DFT results

## InGaAs2, recoiling Ga atom, CuAu-ordered zinc blende structure, bonded to 4 As, 144-atom cell at 0 K, kicked along [0.33 -1 -0.5], 25° from pointing at a bonded neighbour, on a line that passes 1.0 Å from the As atom 2.3 Å ahead, one trajectory after a recoil of 11.9 eV
r2SCAN molecular dynamics results
distance of the primary knock-on atom (PKA) from its initial position at 654.13 fs: 1.58 Å
distance of the primary knock-on atom (PKA) from its initial position at 976.63 fs: 2.07 Å

## WS2, recoiling S atom, 2H polytype, bonded to 3 W, 150-atom cell at 0 K, at r2SCAN+rVV10's lattice, kicked along [-0.11 -0.89 1 -0.55], 104° from pointing at a bonded neighbour, on a line that passes 1.1 Å from the S atom 4.7 Å ahead, one trajectory after a recoil of 15.7 eV
r2SCAN molecular dynamics results
distance of the primary knock-on atom (PKA) from its initial position at 442.03 fs: 5.35 Å

## antimony telluride, PKA on the Sb sublattice, tetradymite structure, PKA bonded to 6 Te, 140-atom supercell at 0 K, r2SCAN+rVV10 lattice constants, recoil direction [-0.07 1 -0.93 -0.04], 44° off the nearest bond direction, impact parameter 2.0 Å to the Sb atom 3.8 Å ahead, single trajectory at a PKA energy of 9.95 eV
r2SCAN molecular dynamics results
distance of the primary knock-on atom (PKA) from its initial position at 8.03 fs: 0.32 Å
distance of the primary knock-on atom (PKA) from its initial position at 10.9 fs: 0.43 Å
distance of the primary knock-on atom (PKA) from its initial position at 16.73 fs: 0.65 Å
distance of the primary knock-on atom (PKA) from its initial position at 22.79 fs: 0.88 Å
distance of the primary knock-on atom (PKA) from its initial position at 36.19 fs: 1.31 Å
distance of the primary knock-on atom (PKA) from its initial position at 52.06 fs: 1.75 Å

## GaP (F-43m), recoiling Ga atom, bonded to 4 P, 144-atom cell at 0 K, kicked about 3° off [100], 53° from pointing at a bonded neighbour, on a line that passes 1.8 Å from the P atom 4.2 Å ahead, one trajectory after a recoil of 18.8 eV
r2SCAN molecular dynamics results
distance of the primary knock-on atom (PKA) from its initial position at 6.01 fs: 0.43 Å
distance of the primary knock-on atom (PKA) from its initial position at 7.61 fs: 0.54 Å
distance of the primary knock-on atom (PKA) from its initial position at 12.57 fs: 0.88 Å
distance of the primary knock-on atom (PKA) from its initial position at 17.82 fs: 1.21 Å
distance of the primary knock-on atom (PKA) from its initial position at 27.12 fs: 1.77 Å
distance of the primary knock-on atom (PKA) from its initial position at 38.94 fs: 2.44 Å

## aluminum antimonide (F4̄3m), PKA on the Al sublattice, E_PKA = 13.1 eV, single run, coordination 4 Sb, 144-atom box, 0 K, recoil angle ≈3° to [111] and 3° to a PKA-to-neighbor bond vector, impact parameter b = 0.1 Å for Sb 2.7 Å ahead
r2SCAN molecular dynamics results
distance of the primary knock-on atom (PKA) from its initial position at 36.08 fs: 0.28 Å
distance of the primary knock-on atom (PKA) from its initial position at 54.74 fs: 1.24 Å
distance of the primary knock-on atom (PKA) from its initial position at 82.19 fs: 2.64 Å
distance of the primary knock-on atom (PKA) from its initial position at 120.87 fs: 3.79 Å
distance of the primary knock-on atom (PKA) from its initial position at 184.18 fs: 4.65 Å
distance of the primary knock-on atom (PKA) from its initial position at 271.84 fs: 5.33 Å

## magnesium oxide (Fm3̄m), PKA on the O sublattice, primary knock-on atom with 6 bonds to Mg, given 81 eV of kinetic energy along [0.63 1 -0.58], 40° from head-on with a bonded neighbor, aimed 0.9 Å wide of the Mg atom 3.5 Å ahead, one 184-atom simulation at 0 K
r2SCAN molecular dynamics results
distance of the primary knock-on atom (PKA) from its initial position at 28.02 fs: 4.64 Å
distance of the primary knock-on atom (PKA) from its initial position at 41.76 fs: 5.57 Å
distance of the primary knock-on atom (PKA) from its initial position at 61.56 fs: 5.76 Å
distance of the primary knock-on atom (PKA) from its initial position at 93.65 fs: 5.42 Å
distance of the primary knock-on atom (PKA) from its initial position at 138.86 fs: 4.36 Å
distance of the primary knock-on atom (PKA) from its initial position at 209.22 fs: 4.24 Å